First-principles data

[DFT (PBEsol)] ZrTi5 (No. 187), vanadium incorporated on the Zr sublattice, 1/4 substitution: density of electronic states g(E) within roughly 0.4 eV on either side of the Fermi level = 1.263 states/eV per atom, spin polarization near E_F = 0.44 %, net μ_spin per cell = 0.220 μ_B, largest single-site spin moment (m_max) = 0.199 μ_B